1. Sr2Ir2CuSi3 [Amm2]: DFT-PBEsol bulk modulus 113 GPa
2. ordered InP0.75Sb0.25 [P1]: DFT-r2SCAN lattice constant a 4.279 Å, lattice constant b 7.428 Å, lattice constant c 14.69 Å
3. CaNi2In2 [C2/m], (001) surface, 9.7 Å film: rev-vdW-DF2 work function 4.19 eV
4. Ti6MnP2 [P-62m], (10-10) face, t_film = 5.9 Å: DFT-r2SCAN (remark: doubtful) work function 3.64 eV
5. CoCuSnBi [P3m1]: SevenNet-l3i5 (machine-learned potential) bulk modulus 92 GPa
6. Zr2TiS6 [P-3m1], neutral Ti vacancy, calculated in a cell of 36 atoms: B3PW91 calculated widest gap near the Fermi level 0.455 eV, calculated gap between filled and empty levels 0.000 eV
7. cubic perovskite caesium cadmium bromide [Pm-3m]: LAK (remark: doubtful) hole mass (harmonic mean over directions) 1.289 m_e
8. lithium indium pyrophosphate [P21], neutral O vacancy (site 2 of 7), 44-atom supercell, referenced to the pure elements: DFT-HSE06 formation energy 4.47 eV
9. chalcopyrite copper aluminum sulfide, substitutional As impurity at the Al site, 1/8 substitution: DFT (LDA) calculated widest gap near the Fermi level 1.302 eV, calculated gap between filled and empty levels 1.302 eV [experiment: undoped CuAlS2 (chalcopyrite, I-42d): band gap 3.5 eV (298 K)]
10. ordered Cd0.75Hg0.25S [Pmn21], (110) face, t_film = 10.8 Å: HLE17 electron affinity 5.23 eV
11. LaZnAl [C2/m], (110) face, t_film = 7.9 Å: DFT-HSE06 density of states within about 0.2 eV of the Fermi level 0.587 states/eV per atom
12. MgZn3Se2TeS [Cm]: DFT-r2SCAN transverse speed of sound in a polycrystal 2.352 km/s, elastic Debye temperature 271.2 K
13. SrIrRhO6 [P312]: DFT-PBEsol formation energy -1.31 eV per atom
14. VIrRhCo [P2/m]: BLYP density of states within about 0.4 eV of the Fermi level 0.945 states/eV per atom
15. Cd3S2Se [Immm], neutral O interstitial, 30-atom cell: DFT-HSE06 calculated widest gap near the Fermi level 1.342 eV, calculated gap between filled and empty levels 1.342 eV
16. La2AgP2O [C2/m], substitutional Hg impurity at the Ag site, 1/6 substitution: WC (remark: doubtful: it includes the strain energy of another functional's geometry) substitution energy -0.04 eV
17. triiron silicide [Fm-3m], substitutional Sb impurity at the Si site, 1/8 substitution: PBEsol+DMFT largest lasting moment of a d shell in the paramagnet 2.330 μB, largest instantaneous moment of a d shell 2.594 μB
18. Ba2ZnSi3 [Fmmm], Mg substituting for Zn, 1 in 4: r²SCAN+SOC density of states within about 0.4 eV of the Fermi level 0.405 states/eV per atom
19. MgHfAs2, (11-20) slab, ≈8-Å-thick layer with the outermost As substituted by Sb, indices in the ordered crystal's lattice basis: DFT-HSE06 (remark: doubtful: this k-mesh is coarse for a metal) work function 4.47 eV
20. SrPd2Bi [Pna21]: WC density of states within about 0.4 eV of the Fermi level 0.344 states/eV per atom
21. Co2AlSi [Fm-3m]: BEEF-vdW calculated band gap 0.00 eV
22. ordered Hf0.5Ti0.5Se2 [P-3m1], substitutional Nb impurity at the Hf site, 1/6 substitution: r²SCAN+D3(BJ) lattice constant a 3.629 Å, lattice constant c 24.42 Å, mean distance from the doped site to its 6 nearest neighbours 2.613 Å, change in volume per atom -1.463 %
23. CaMn2NP [Cmcm], (100) face, t_film = 3.6 Å: DFT-HSE06 work function 2.89 eV
24. Pb3Se2S [Cmcm]: DFT-r2SCAN bulk modulus 52 GPa
25. ordered AlP0.625As0.375 [Cm]: DFT-r2SCAN calculated widest gap near the Fermi level 2.111 eV, calculated gap between filled and empty levels 2.111 eV
26. Ba2LaCo2TaO8 [P4/mmm], neutral La-on-Ba antisite, calculated in a cell of 28 atoms: DFT-HSE06 net spin moment of the cell 11.22 μB, largest spin moment on one atom 2.588 μB
27. BiIn2SbTe6 [Pm], two-dimensional crystal, 1 layer thick: r²SCAN+D3(BJ) mean distance to the nearest neighbour 2.960 Å, height between the outermost atoms 7.181 Å, lattice constant a 4.294 Å, lattice constant b 7.414 Å
28. BaRh2B2 [I4/mmm], (101) face, t_film = 11.0 Å: DFT-PBEsol work function 3.97 eV
29. CoCu2Al8 [C2/m], (001) face, t_film = 9.9 Å: DFT-PBEsol calculated band gap 0.00 eV
30. ZnFePO5 [P-1], neutral Fe vacancy (site 1 of 2), calculated in a cell of 32 atoms: GAM calculated widest gap near the Fermi level 0.568 eV, calculated gap between filled and empty levels 0.568 eV
31. FeCo2Ni [R3m], (11-20) face, t_film = 3.7 Å: DFT-HSE06 (remark: doubtful: it includes the strain energy of another functional's geometry) surface energy 1.89 J/m²
32. HgMnO3 [R-3]: PBEsol+DMFT largest lasting moment of a d shell in the paramagnet 2.931 μB, largest instantaneous moment of a d shell 3.133 μB